{"compound": "L12 LaTl3", "space_group": "Pm-3m", "system": "(111) surface, 8.3 Å film", "method": "PW91", "work function φ [eV]": 3.51}
{"compound": "AlB3N4", "space_group": "Pm", "system": "neutral B vacancy (site 1 of 3), 32-atom cell, from the pure elements", "method": "rev-vdW-DF2", "defect formation energy [eV]": 7.38}
{"compound": "Nb3Co8", "space_group": "C2/m", "method": "SevenNet-0 (machine-learned potential)", "enthalpy of formation [eV per atom]": -0.14}
{"compound": "InGaNAs", "space_group": "P3m1", "system": "(11-20) surface, 7.6 Å film", "method": "PBE", "specific surface energy [J/m^2]": 0.42}
{"compound": "monoclinic Sn3S2Se4", "space_group": "C2/m", "system": "free-standing 2D crystal, 1-layer-thick film", "method": "PBE+D3(BJ)", "ionisation energy [eV]": 6.06}
{"compound": "tetragonal K2HgO2(100)", "space_group": "I4/mmm", "system": "3.9 Å thin film", "method": "HSE06@PBE", "theoretical band gap [eV]": 3.24}
{"compound": "trigonal HfZr2CN2", "space_group": "P3m1", "method": "PET-OMat-S (machine-learned potential)", "elastic constant C44 [GPa]": 158.4, "ν (Hill average)": 0.241}
{"compound": "half-Heusler NbCoSn(110)", "system": "4.2 Å thin film", "method": "PET-OMat-S (machine-learned potential)", "specific surface energy [J/m^2]": 1.75}
{"compound": "rhombohedral In4P2AsSb", "space_group": "R3m", "system": "germanium on the indium site (next to 3 P and 1 Sb), 1 out of 16", "method": "r²SCAN+D3(BJ)", "remark": "doubtful", "net spin magnetisation per cell [Bohr magnetons]": 0.259, "maximum site-projected spin moment [Bohr magnetons]": 0.036}
{"compound": "orthorhombic ordered Ge0.25Si0.75O2", "space_group": "Cmmm", "system": "neutral antisite germanium on the silicon sublattice (site 2 of 2), supercell size: 24 atoms", "method": "r²SCAN", "theoretical largest energy gap near the Fermi level [eV]": 4.733, "theoretical energy gap between occupied and unoccupied states [eV]": 4.733}
{"compound": "monoclinic CoCu5", "space_group": "P2/m", "method": "MEAM (force field)", "lowest ω_opt(Γ) (< 0 if imaginary) [1/cm]": 101.5}
{"compound": "trigonal Sn3Ge2Si", "space_group": "P3m1", "system": "antimony on the silicon site, 1 out of 4", "method": "LAK", "remark": "doubtful: it includes the strain energy of another functional's geometry", "substitution energy [eV]": 0.04}
{"compound": "rhombohedral ordered Ga0.4In0.6As(11-20)", "space_group": "R3m", "system": "8.4 Å thin film", "method": "PBEsol", "specific surface energy [J/m^2]": 0.53}
{"compound": "tetragonal Cs2SnBr2I4", "space_group": "I4/mmm", "system": "tellurium on the bromine site, 1 out of 8", "method": "PBE0", "theoretical energy gap between occupied and unoccupied states [eV]": 0.599, "maximum site-projected spin moment [Bohr magnetons]": 0.918}
{"compound": "rhombohedral NiCu4", "space_group": "R-3m", "method": "EAM (force field)", "lowest ω_opt(Γ) (< 0 if imaginary) [1/cm]": 64.83}
{"compound": "vanadium(IV) oxide(R)", "system": "(100) surface plane, 6.8 Å thin film", "method": "PBEsol", "specific surface energy [J/m^2]": 0.78}
{"compound": "cubic YPdGe(110)", "space_group": "F-43m", "system": "11.4 Å thin film", "method": "PET-MAD-S 1.6 (machine-learned potential)", "specific surface energy [J/m^2]": 1.21}
{"compound": "orthorhombic SnSi2Ge3(010)", "space_group": "Imm2", "system": "H-passivated thin film, t = 18.2 Å", "method": "AM05", "EA [eV]": 3.40}
{"compound": "monoclinic NbVO5(010)", "space_group": "Cm", "system": "7.4 Å thin film", "method": "HSE06", "ionisation energy [eV]": 8.01}
{"compound": "rhombohedral cadmium metagermanate (CdGeO3)", "space_group": "R-3c", "system": "(11-20) surface plane, 5.3 Å thin film", "method": "PBEsol", "ionisation energy [eV]": 6.30}
{"compound": "rock-salt potassium fluoride(110)", "system": "15.0 Å thin film", "method": "LDA", "remark": "doubtful: it includes the strain energy of another functional's geometry", "specific surface energy [J/m^2]": 0.55}
{"compound": "rhombohedral ordered CoGe0.25Si0.75", "space_group": "R3", "system": "neutral cobalt vacancy (next to 6 Co, 1 Ge and 6 Si), 32-atom supercell, referenced to the pure elements", "method": "PBE", "remark": "doubtful: it includes the strain energy of another functional's geometry", "defect formation energy [eV]": 1.18}
{"compound": "MoSTe", "system": "free-standing 2D crystal", "method": "LDA", "hole effective mass m_h* harmonically averaged over directions [m0]": 4.039}
{"compound": "orthorhombic WNiSi", "space_group": "Amm2", "system": "gold on the nickel site (next to 6 Si), 8.33% Au-doped", "method": "PBEsol", "electronic DOS in a window of about ±0.4 eV centered on the Fermi energy [states/eV per atom]": 0.603}